Calculated properties

Fe3Co3Si2 [R3m] by PBEsol+DMFT at 600 K with a fixed double counting, paramagnetic → charge gap of the paramagnetic DMFT solution 0.0 eV, maximum instantaneous local moment along a single axis (DMFT) 2.72 Bohr magnetons, largest long-time local moment (z component, paramagnetic DMFT) 2.50 Bohr magnetons
Sc3Cu2Ga [P-3m1] by r2SCAN+DMFT at 600 K with a fixed double counting, paramagnetic → charge gap of the paramagnetic DMFT solution 0.0 eV